First-principles data

crystal & functional & remark & activation energy for adatom hopping along the foot of the step [eV] \\
\hline
single Cu adatom at a B-type step on Cu(111) with W in every other edge site & RPBE & the same calculation in r2SCAN+rVV10 missed its lab check on barriers; the adatom is partly embedded, or the surface buckles under it; the added element's arrangement is assumed & 0.494 \\